First-principles data

* H₃CO–Si(NH)–CH₂–Si–H dimer under +1.5% strain: VASP (PBE, half hole) oxygen 1s binding-energy shift ΔEB 0.22 eV, Si 2p XPS shift of the left-hand atom 1.14 eV
* HO–Si–Si–OH dimers: VASP (PBE, initial state) oxygen 1s binding-energy shift ΔEB -0.02 eV, Si 2p XPS shift of the left-hand atom 0.47 eV
* +2%-strained surface with Cl-Si-O-Si(NH)(NH)-Br dimer units: VASP (PBE, half hole) oxygen 1s binding-energy shift ΔEB -0.69 eV, ΔEB(Si 2p) of the right atom 2.55 eV
* −1%-strained surface with F-Si-O-Si(O)(O)-H dimer units: Quantum ESPRESSO (PBE, equivalent core) oxygen 1s binding-energy shift ΔEB 0.15 eV, Si 2p XPS shift of the left-hand atom 2.25 eV
* HO–Si(NH)(O)–CH₂–Si–H dimer under +2% strain: Quantum ESPRESSO (PBE, equivalent core) oxygen 1s binding-energy shift ΔEB 0.56 eV, Si 2p XPS shift of the left-hand atom 3.30 eV
* dimer with O bridging H₃CO–Si (left) and Si(NH)–H (right): Quantum ESPRESSO (PBE, equivalent core) oxygen 1s binding-energy shift ΔEB 0.28 eV, ΔEB(Si 2p) of the right atom 1.43 eV
* F–Si–O–Si(NH)–Cl dimers at +2% strain: VASP (PBE, half hole) oxygen 1s binding-energy shift ΔEB -0.86 eV, Si 2p XPS shift of the left-hand atom 1.91 eV
* oxygen-bridged dimer H₃CO–Si–O–Si(NH)–OCH₃: VASP (PBE, half hole) oxygen 1s binding-energy shift ΔEB 0.14 eV, ΔEB(Si 2p) of the right atom 1.78 eV
* oxygen-bridged dimer H₂N–Si(NH)–O–Si–H on a surface strained by +1.5%: VASP (PBE, initial state) oxygen 1s binding-energy shift ΔEB -0.20 eV, nitrogen 1s binding-energy shift ΔEB -0.04 eV, Si 2p XPS shift of the left-hand atom 0.52 eV, ΔEB(Si 2p) of the right atom 0.49 eV
* surface of H–Si–CH₂–Si(O)–PH₂ dimers strained by −1%: VASP (PBE, half hole) oxygen 1s binding-energy shift ΔEB -1.41 eV, Si 2p XPS shift of the left-hand atom 0.52 eV
* NH-bridged H₃CO–Si(O)(O)–NH–Si–OH dimer unit: VASP (PBE, initial state) oxygen 1s binding-energy shift ΔEB 0.54 eV, ΔEB(Si 2p) of the right atom 0.58 eV
* surface of HO–Si(CH₂)(O)–O–Si–PH₂ dimer units strained to ε = +0.5%: Quantum ESPRESSO (PBE, equivalent core) oxygen 1s binding-energy shift ΔEB 0.38 eV, ΔEB(Si 2p) of the right atom 1.23 eV